Crystal & Case & Functional & Remark & Log10 of the rate constant of the reaction from the adsorbed state in s⁻¹ (250 °C) \\
\hline
amorphous Si3N4 with 4.3 NH2 and 4.3 NH per nm² & reaction [C4H7O2]* + HfCl4 → Cl* + [C4H7O2]HfCl3 at a full inhibitor layer of butanoic acid (bound by nPrCOOH + NH2* → C4H7O2* + NH3; 4.3 per nm²), 1.16 nm² cell, gas at 10 Pa & transition-state theory on ωB97M-V//r²SCAN+rVV10 & not checked against measurements; a higher saddle may lie on the way; an unconfirmed saddle; its edge-sharing tetrahedra may be unusually reactive; one patch of a glass that a learned potential made; the slab has a lower form; with estimated vibrations & -16.1 \\
OH-terminated amorphous SiO2 (4.1 OH nm⁻²) & reaction [C5H9O2]* + HfCp(NMe2)3 → NMe2* + [C5H9O2]Hf(C5H5)(NMe2)2 (HfCp(NMe2)3 = (cyclopentadienyl)tris(dimethylamido)hafnium) at a full inhibitor layer of pivalic acid (bound by tBuCOOH + OH* → C5H9O2* + H2O; 2.8 per nm²), less one molecule per cell,, 1.45 nm² supercell, gas pressure 10 Pa & transition-state theory on rev-vdW-DF2//r²SCAN+rVV10 & not checked against measurements; from a constrained structure, not a true saddle; one patch of a glass that a learned potential made; the slab has a lower form; with estimated vibrations & -9.0 \\